Compound; Space group; Case; Method; Lowest static phonon frequency in the supercell at 300 K (SCPH, machine-learned potential) [1/cm]; Static-limit frequency of the lowest-lying mode that doubles the unit cell, from SCPH at 300 K with a machine-learned force field [1/cm]; Anharmonicity measure σ^A at 300 K (SCPH, MLIP); Vibrational free energy at 300 K from SCPH with a machine-learned potential [meV/atom]; Dynamical stabilization temperature (SCPH, machine-learned potential) [K]
In1 Rh3 Se2 Tl1; R-3m, #166; temperature: 300; PET-OMAD, anharmonic (SCPH) (on a structure that the potential relaxed and DFT didn't); 38; 39; 0.24; -40.0; 0.0